DFT results

1. Y2Cu2GeSn(11-20) surface (#156), film 8.7 angstroms in thickness: LDA (remark: doubtful: it includes the strain energy of another functional's geometry) surface energy per unit area 1.7 J m-2
2. FrYO2(11-20) surface (#194), film 7.1 angstroms in thickness: r²SCAN+D3(BJ) surface energy per unit area 0.7 J m-2
3. Ti3MoSi4(010) surface (#36), film 9.9 angstroms in thickness: r²SCAN+SOC (remark: doubtful: it includes the strain energy of another functional's geometry) surface energy per unit area 2.4 J m-2
4. In6HgTe4(110) surface (#2), film 8.1 angstroms in thickness: PBEsol surface energy per unit area 0.2 J m-2